| Crystal | System | Theory | Remark | ¹⁷O QCC (C_Q) [MHz] |
|---|---|---|---|---|
| reduced-density amorphous InGaZnO₄ (ρ = 4.75 g cm⁻³) | O atom (bonded to 1 In, 1 Ga and 1 Zn; 3.91 Å from the defect) at an O vacancy holding one H (charge +1; as H on metal; the missing O was bonded to 2 In, 1 Ga and 1 Zn; nearest metals Zn at 2.1 Å, Ga at 2.2 Å, In at 2.6 Å, In at 2.7 Å and Ga at 3.3 Å) | LAK on r²SCAN geometries | such values missed their lab check; a learned potential made the glass | 4.47 |